Relaxed structures from a DFT study of gaseous ScH(tBu)2; name: bis(tert-butyl)hydridoscandium

They can include metastable forms and fragments. An ion may have rearranged or come apart. Learned potentials proposed many of the starting structures.

The neutral form of ScH(tBu)2 (8 C, 19 H and 1 Sc atoms, singlet), relaxed in ωB97X-D3(BJ):
28
pbc="F F F"
Sc 0.792 0.54 -0.418
H 2.345 1.441 -0.942
C -2.031 1.024 1.331
C -0.698 1.489 0.777
C -0.804 2.583 -0.282
C 0.334 1.864 1.837
H -1.901 0.173 2.022
H -2.705 0.686 0.525
H -2.567 1.817 1.892
H 0.135 2.696 -0.891
H -0.948 3.603 0.126
H -1.628 2.385 -0.99
H 0.2 2.879 2.26
H 1.381 1.892 1.434
H 0.33 1.149 2.676
C 1.372 -2.066 -2.117
C 0.528 -1.527 -0.969
C -0.865 -2.144 -0.909
C 1.26 -1.7 0.374
H 1.57 -3.155 -2.024
H 0.866 -1.914 -3.086
H 2.355 -1.565 -2.182
H -1.415 -1.972 -1.85
H -0.836 -3.242 -0.75
H -1.473 -1.716 -0.093
H 1.472 -2.746 0.654
H 0.672 -1.28 1.223
H 2.257 -1.196 0.375

The cation of ScH(tBu)2 (8 C, 19 H and 1 Sc atoms, charge +1, doublet), relaxed in ωB97X-D3(BJ):
28
pbc="F F F"
Sc 0.88 0.51 -0.281
H 2.487 1.289 -0.53
C -2.072 1.025 1.005
C -0.678 1.498 0.64
C -0.58 2.533 -0.471
C 0.272 1.796 1.787
H -2.036 0.192 1.726
H -2.625 0.677 0.117
H -2.677 1.826 1.468
H 0.425 2.533 -0.994
H -0.637 3.581 -0.13
H -1.348 2.38 -1.246
H 0.268 2.844 2.131
H 1.363 1.666 1.505
H 0.086 1.143 2.654
C 1.021 -1.527 -2.065
C 0.453 -1.793 -0.697
C -0.906 -2.389 -0.55
C 1.414 -1.864 0.466
H 1.537 -2.431 -2.444
H 0.242 -1.272 -2.801
H 1.824 -0.755 -2.088
H -1.607 -2.006 -1.307
H -0.852 -3.487 -0.69
H -1.326 -2.215 0.453
H 1.817 -2.888 0.576
H 0.928 -1.629 1.432
H 2.326 -1.237 0.336

The anion of ScH(tBu)2 (8 C, 19 H and 1 Sc atoms, charge -1, doublet), relaxed in ωB97X-D3(BJ):
28
pbc="F F F"
Sc 0.477 0.578 -1.209
H 2.226 1.347 -1.383
C -2.223 1.353 0.406
C -0.731 1.673 0.347
C -0.526 3.148 -0.01
C -0.079 1.386 1.7
H -2.408 0.292 0.653
H -2.724 1.552 -0.558
H -2.752 1.962 1.178
H 0.546 3.41 -0.091
H -0.966 3.83 0.756
H -0.995 3.406 -0.977
H -0.48 2.044 2.507
H 1.016 1.546 1.678
H -0.248 0.343 2.025
C 1.111 -2.324 -1.927
C 0.656 -1.602 -0.656
C -0.629 -2.236 -0.127
C 1.762 -1.703 0.398
H 1.35 -3.397 -1.735
H 0.338 -2.301 -2.716
H 2.024 -1.869 -2.358
H -1.458 -2.157 -0.854
H -0.5 -3.322 0.098
H -0.97 -1.755 0.807
H 2.017 -2.764 0.634
H 1.472 -1.226 1.351
H 2.696 -1.215 0.064

The neutral form of Sc(tBu)2 (8 C, 18 H and 1 Sc atoms, doublet), relaxed in ωB97X-D3(BJ):
27
pbc="F F F"
Sc -0.265 1.178 -0.356
C -2.518 1.14 0.997
C -1.704 -0.088 0.595
C -2.547 -1.253 0.112
C -0.767 -0.459 1.747
H -1.881 2.058 1.124
H -3.281 1.402 0.245
H -3.021 1.041 1.979
H -3.192 -0.959 -0.733
H -1.91 -2.085 -0.236
H -3.21 -1.66 0.904
H -0.208 -1.386 1.541
H 0.003 0.325 1.95
H -1.3 -0.584 2.71
C 2.827 0.001 0.267
C 1.658 0.29 -0.656
C 1.087 -0.967 -1.318
C 1.966 1.322 -1.739
H 3.686 -0.463 -0.261
H 2.532 -0.691 1.074
H 3.199 0.922 0.745
H 1.737 -1.359 -2.125
H 0.919 -1.776 -0.589
H 0.101 -0.787 -1.811
H 1.039 1.694 -2.256
H 2.468 2.217 -1.335
H 2.58 0.927 -2.572

The cation of Sc(tBu)2 (8 C, 18 H and 1 Sc atoms, charge +1, singlet), relaxed in ωB97X-D3(BJ):
27
pbc="F F F"
Sc -0.074 0.318 -0.936
C 0.764 1.277 2.014
C 0.594 1.605 0.539
C 1.859 1.795 -0.274
C -0.541 2.537 0.167
H 1.136 2.14 2.595
H 1.479 0.452 2.159
H -0.192 0.966 2.465
H 2.071 2.829 -0.591
H 2.745 1.396 0.241
H 1.861 1.23 -1.27
H -1.174 2.17 -0.715
H -1.276 2.637 0.978
H -0.242 3.545 -0.164
C -1.962 -1.352 -1.044
C -0.589 -1.629 -0.464
C -0.538 -2.268 0.914
C 0.441 -2.09 -1.475
H -2.262 -1.997 -1.886
H -2.076 -0.303 -1.489
H -2.748 -1.386 -0.277
H 0.484 -2.249 1.324
H -1.188 -1.734 1.626
H -0.865 -3.324 0.899
H 0.054 -2.708 -2.303
H 0.96 -1.235 -2.034
H 1.278 -2.623 -1

The anion of Sc(tBu)2 (8 C, 18 H and 1 Sc atoms, charge -1, singlet), relaxed in ωB97X-D3(BJ):
27
pbc="F F F"
Sc 1.194 0.847 -0.482
C -1.82 1.778 -0.264
C -0.596 1.637 0.643
C -0.181 3.019 1.154
C -0.938 0.738 1.831
H -2.685 2.234 0.275
H -2.163 0.803 -0.654
H -1.614 2.422 -1.139
H 0.703 2.971 1.818
H -0.998 3.509 1.736
H 0.082 3.707 0.329
H -1.756 1.169 2.456
H -1.274 -0.263 1.509
H -0.07 0.588 2.502
C 1.978 -1.753 -1.876
C 0.965 -1.377 -0.79
C -0.446 -1.714 -1.275
C 1.273 -2.165 0.483
H 1.941 -2.841 -2.118
H 1.798 -1.206 -2.82
H 3.017 -1.526 -1.573
H -1.211 -1.492 -0.509
H -0.721 -1.142 -2.181
H -0.55 -2.795 -1.532
H 0.565 -1.93 1.298
H 2.288 -1.952 0.866
H 1.218 -3.267 0.313

The neutral form of ScH(tBu) (4 C, 10 H and 1 Sc atoms, doublet), relaxed in ωB97X-D3(BJ):
15
pbc="F F F"
Sc 1.687 -1.183 -0.5
H 2.001 -2.976 -0.21
C 0.798 0.952 0.765
C -0.061 -0.098 0.066
C -0.279 0.323 -1.385
C -1.338 -0.448 0.807
H 0.439 1.99 0.622
H 0.888 0.766 1.847
H 1.853 0.989 0.373
H -0.622 1.37 -1.5
H -0.994 -0.333 -1.908
H 0.665 0.293 -1.999
H -1.887 -1.254 0.293
H -2.031 0.413 0.901
H -1.119 -0.804 1.828

The cation of ScH(tBu) (4 C, 10 H and 1 Sc atoms, charge +1, singlet), relaxed in ωB97X-D3(BJ):
15
pbc="F F F"
Sc 1.593 -1.029 -0.501
H 1.63 -2.745 -0.027
C 0.815 0.985 0.778
C -0.073 -0.004 0.039
C -0.292 0.344 -1.426
C -1.267 -0.555 0.798
H 0.603 2.045 0.565
H 0.788 0.828 1.866
H 1.914 0.913 0.492
H -0.499 1.409 -1.622
H -1.091 -0.262 -1.877
H 0.623 0.169 -2.079
H -1.74 -1.383 0.249
H -2.036 0.221 0.958
H -0.968 -0.935 1.787

The anion of ScH(tBu) (4 C, 10 H and 1 Sc atoms, charge -1, singlet), relaxed in ωB97X-D3(BJ):
15
pbc="F F F"
Sc 1.688 -1.713 -0.025
H 0.839 -3.154 -0.945
C 0.705 1.272 0.772
C 0.222 -0.003 0.086
C -0.161 0.297 -1.366
C -0.998 -0.563 0.821
H -0.08 2.066 0.782
H 0.994 1.091 1.824
H 1.59 1.702 0.267
H -1.011 1.018 -1.433
H -0.475 -0.615 -1.908
H 0.68 0.737 -1.932
H -1.347 -1.515 0.378
H -1.863 0.142 0.791
H -0.782 -0.761 1.887
